DFT results

HISS gives an O dangling bond (backed by two Al) with F in place of the O near the interface of amorphous Al2O3 on monolayer MoS2 (1.7 Å into the amorphous Al2O3 from interface 1) (remark: one site in one model; shallow levels aren't counted) a stable charge across the gap of monolayer MoS2 of 0.00 e.